Calculated properties

CoIrNiW [Ama2] | MACE-MPA-0 (machine-learned potential) | transverse speed of sound in a polycrystal 2.888 km/s | elastic Debye temperature 409.9 K